First-principles data

At the DFT (PBEsol) level, CoLi₃O₄ in Cmmm (remark: not the ground state) shows a magnetic moment of 0.25 Bohr magnetons per atom. According to hybrid DFT (HSE06), CoO in R3m has a magnetic moment of 0.00 Bohr magnetons per atom. According to DFT (r2SCAN), Fe2NiPd in Cmmm has a magnetic moment of 1.76 Bohr magnetons per atom. According to hybrid DFT (HSE06), YSm₂Mg in P4mm has a magnetic moment of 3.65 Bohr magnetons per atom.